A neutral Rh-on-Mn antisite in TiMnRh2 (space group P4/mmm) (32-atom cell) was studied in r²SCAN+rVV10, where its density of states N(E) averaged over approximately E_F ± 0.4 eV equals 0.382 states/eV per atom, its spin polarization near the Fermi level equals -9.24 %, its total spin magnetic moment of the cell equals 37.53 μB and its largest single-site spin moment (m_max) equals 4.154 μB.

A free-standing 2D crystal of MnSnSe4 was studied in r2SCAN, where its density of states N(E) averaged over approximately E_F ± 0.4 eV equals 0.214 states/eV per atom, its spin polarization near the Fermi level equals 23.39 % and its largest single-site spin moment (m_max) equals 3.411 μB.

Zr2SnWS6Se2 (space group Cm, No. 8) was studied in LDA, where its density of states N(E) averaged over approximately E_F ± 0.4 eV equals 0.362 states/eV per atom.

Within r²SCAN+SOC, Ag substituting for Rh in VRh3 (space group Pm-3m) (1 in 24) is found to have a density of states N(E) averaged over approximately E_F ± 0.4 eV of 0.724 states/eV per atom.

A Zn(Pd)^{0} center (next to 4 Cu, 6 Pd and 4 Zn) in Pd3CuZn2 (space group P4/mmm, No. 123) (24 atoms per supercell) was studied in r2SCAN, where its density of states N(E) averaged over approximately E_F ± 0.4 eV equals 0.317 states/eV per atom.

Within vdW-DF3-opt1, tetragonal SrCuO2 is found to have a density of states N(E) averaged over approximately E_F ± 0.4 eV of 0.200 states/eV per atom.

Within r²SCAN+D3(BJ), a Sn(Hf)^{0} center in HfSnS2Te2 (space group P3m1, No. 156) (24 atoms per supercell) is found to have a density of states N(E) averaged over approximately E_F ± 0.4 eV of 0.239 states/eV per atom.

Within N12, a Pd(Pt) center (next to 6 Te) in Pt2Te3 (space group R-3m, No. 166) (1/16 substitution) is found to have a density of states N(E) averaged over approximately E_F ± 0.4 eV of 0.388 states/eV per atom.

Within HSE03, Sn substituting for Zn (5-fold site) in Sr2PdZn3Ga4 (space group C222) (1 in 9) is found to have a density of states N(E) averaged over approximately E_F ± 0.4 eV of 0.389 states/eV per atom.

Within HSE06, Mn3AuN (space group Pm-3m) (remark: not the ground state) is found to have a density of states N(E) averaged over approximately E_F ± 0.4 eV of 0.177 states/eV per atom, a spin polarization near the Fermi level of -41.90 % and a largest single-site spin moment (m_max) of 3.719 μB.

A W(V) center in TiVMo6 (space group P4/mmm, No. 123) (1/4 substitution) was studied in r2SCAN, where its density of states N(E) averaged over approximately E_F ± 0.4 eV equals 0.587 states/eV per atom.

A Cd(Bi) center in Gd6FeBi2 (space group P-62m, No. 189) (1/6 substitution) was studied in PBEsol (remark: doubtful), where its density of states N(E) averaged over approximately E_F ± 0.4 eV equals 2.242 states/eV per atom, its spin polarization near the Fermi level equals -47.91 %, its total spin magnetic moment of the cell equals 132.4 μB and its largest single-site spin moment (m_max) equals 7.340 μB.

Hf2Ta4C5 (space group C2/m, No. 12) was studied in rev-vdW-DF2, where its density of states N(E) averaged over approximately E_F ± 0.4 eV equals 0.324 states/eV per atom.

A V(Ca)^{0} center in Ca2CuGa3Al4 (space group P-4m2, No. 115) (30 atoms per supercell) was studied in r2SCAN, where its density of states N(E) averaged over approximately E_F ± 0.4 eV equals 0.281 states/eV per atom.

Within r²SCAN+SOC, Ba2SrInO (space group P4/mmm, No. 123) is found to have a density of states N(E) averaged over approximately E_F ± 0.4 eV of 0.616 states/eV per atom.

Mg3RuPd2InGe2 (space group Amm2, No. 38) was studied in HISS, where its density of states N(E) averaged over approximately E_F ± 0.4 eV equals 0.313 states/eV per atom and its enthalpy of mixing ΔH_mix from the P-62m end members Mg3RuPd2Ge3 and Mg3RuPd2In3 equals -3.482 meV per atom.